When boron nitride (P6̄m2) (+1% equibiaxial strain in (0001)) is calculated with GFN1-xTB (tight binding), the ΔE vs. the undeformed cell is 6.031 meV/atom and the average of the two in-plane principal stresses (tension taken as positive) is 10.21 GPa.

We ran PET-OMat-S (machine-learned potential) on fcc silver (ε_[001] = -1%, uniaxial) and found that its ΔE vs. the undeformed cell is 0.146 meV/atom and its stress along the uniaxial loading direction (positive for tension) is -0.257 GPa.

We ran GGA-PBEsol on BaSrNBr (R3m) (ε_[0001] = -1.2%, uniaxial) and found that its ΔE vs. the undeformed cell is 0.841 meV/atom and its stress along the uniaxial loading direction (positive for tension) is -0.838 GPa.

We ran GFN1-xTB (tight binding) on SnGe₃ (P3m1) (+0.5% equibiaxial strain in (112̄0)) and found that its ΔE vs. the undeformed cell is 0.453 meV/atom and its average of the two in-plane principal stresses (tension taken as positive) is 0.541 GPa.